Simulation summary

alpha-cristobalite GeO$_{2}$(100) (film 10.0 angstroms in thickness) was studied in GGA-PBEsol, where its ionization potential equals 8.28 eV.

BaSrTiSnO$_{6}$ (space group Pmm2) was studied in MACE-MPA-0 (machine-learned potential), where its shear modulus (Hill average) equals 78.80 GPa, its Young's modulus (Hill average) equals 195.0 GPa, its highest zone-centre vibration of the computed cell equals 710.0 cm⁻¹, its Poisson's ratio (Hill average) equals 0.237, its longitudinal speed of sound in a polycrystal equals 6.195 km/s and its transverse speed of sound in a polycrystal equals 3.635 km/s.

Neutral interstitial carbon in TiNbMo$_{2}$ (space group C2/m) (cell size N$_{atoms}$ = 32) was studied in GGA-PBE, where its density of states within about 0.4 eV of the Fermi level equals 0.937 states/eV per atom.

Ba$_{2}$SnPbO$_{6}$ (space group I4/m) was studied in GGA-PBE (remark: doubtful: the cell and its end members may not have kept one structure), where its energy of mixing from BaPbO3 and BaSnO3 in the I4/mcm structure equals 5.069 meV/atom.

In$_{5}$NAs$_{4}$(11$\bar{2}$0) (space group R3m) (film 8.5 angstroms in thickness) was studied in r²SCAN (remark: doubtful: it includes the strain energy of another functional's geometry), where its surface energy equals 0.41 J/m².

Within GGA-PBEsol, a neutral aluminum vacancy defect in ScAlN$_{2}$ (space group P4/mmm) (cell size N$_{atoms}$ = 32) is found to have a mean outward shift of the defect site's first shell of neighbours of 0.211 Å and a largest shift of a host atom of 0.237 Å.

Within LDA, a sheet of Ge$_{2}$P$_{2}$Te (space group P$\bar{3}$m1) (1 layer thick) is found to have a density of states within about 0.2 eV of the Fermi level of 0.386 states/eV per atom.

Within GGA-PBEsol, a (11-20) film of ThHg$_{2}$ (thickness ≈ 7 Å, Cd substituted for the outermost Hg) is found to have a density of states within about 0.2 eV of the Fermi level of 1.080 states/eV per atom.

Within PBE+D3(BJ), CuSnO$_{2}$ (space group P4mm) is found to have a density of states within about 0.2 eV of the Fermi level of 0.434 states/eV per atom and a mean Fermi velocity of 3.305 10⁵ m/s.

The (010) surface of In2GaAs2Sb (space group Imm2) (6.5 Å film) was studied in SCAN (remark: doubtful: it includes the strain energy of another functional's geometry), where its surface energy equals 0.60 J/m².

PbCdTe$_{2}$(11$\bar{2}$0) (space group R$\bar{3}$m) (film 6.6 angstroms in thickness) was studied in GGA-PBEsol, where its electron affinity equals 4.55 eV.

Sc$_{2}$InN$_{3}$(100) (space group C2/m) (film 4.7 angstroms in thickness) was studied in PET-MAD-S 1.6 (machine-learned potential), where its surface energy equals 2.66 J/m².

Within revPBE+D3(BJ), monoclinic Ga$_{2}$O$_{3}$(100) (film 11.9 angstroms in thickness) is found to have an ionization potential of 7.00 eV.

Within GGA-PBE, PdNiSi$_{2}$(010) (space group Pmc2$_{1}$) (film 11.7 angstroms in thickness) (remark: doubtful: it includes the strain energy of another functional's geometry) is found to have a surface energy of 1.71 J/m².

The (11-20) surface of AgAlS2 (space group P3m1) (8.7 Å film) was studied in r²SCAN, where its electron affinity equals 4.14 eV.

A sheet of PbSe (space group Cmcm) (number of layers: 2) was studied in rev-vdW-DF2, where its cleavage energy equals 0.44 J/m².

A sheet of TaNbSe$_{2}$Te$_{2}$ was studied in GGA-PBE, where its lattice constant a equals 3.546 Å, its lattice constant b equals 6.196 Å, its mean distance to the nearest neighbour equals 2.665 Å, its height between the outermost atoms equals 3.863 Å and its mean distance from Se to its 3 nearest neighbours equals 2.601 Å.

Within GGA-PBEsol, MgZnO$_{2}$(11$\bar{2}$0) (space group R$\bar{3}$m) (film 4.5 angstroms in thickness) is found to have a mean distance to the nearest neighbour of 2.011 Å, a distance between the film's outermost nuclei of 2.927 Å and a shortest distance between two atoms of 1.996 Å.

Within SevenNet-l3i5 (machine-learned potential), r-TiAl$_{2}$(001) (film 6.0 angstroms in thickness) is found to have a surface energy of 1.52 J/m².

A sheet of W$_{2}$MoS$_{5}$Se was studied in r²SCAN (remark: doubtful), where its electron affinity equals 4.25 eV.

Within HSE06@PBE, a sheet of Sb$_{4}$SSe$_{3}$Te$_{2}$ (space group Cm) (number of layers: 2) (remark: doubtful) is found to have an electron affinity of 5.25 eV.

AuCuIn (space group Cmcm) was studied in SevenNet-l3i5 (machine-learned potential), where its shear modulus (Hill average) equals 13.85 GPa, its Young's modulus (Hill average) equals 39.66 GPa, its Poisson's ratio (Hill average) equals 0.432, its longitudinal speed of sound in a polycrystal equals 3.127 km/s, its transverse speed of sound in a polycrystal equals 1.081 km/s and its elastic Debye temperature equals 140.8 K.

Within HSEsol, Sb substituting for Ti in Pb2ZrTiO6 (space group P4mm) (1 in 4) is found to have a computed widest gap near the Fermi level of 2.610 eV, a computed gap between filled and empty levels of 0.153 eV, a net spin moment of the cell of 1 μB and a largest spin moment on one atom of 0.455 μB.

Within GGA-PBEsol, Cd$_{5}$S$_{4}$Se(11$\bar{2}$0) (space group R3m) (film 4.2 angstroms in thickness) is found to have an electron affinity of 3.87 eV.